Calculated properties

crystal  system  functional  shortest nonbonded distance from adsorbate Te to surface H [Å]  largest change in Te-C bond length on adsorption [Å]
Te(tBu)2 adsorbed on α-cristobalite SiO2(101) with 4.9 single silanols per nm²  coverage 0.61 per nm², intact  r2SCAN+rVV10  2.56  0.014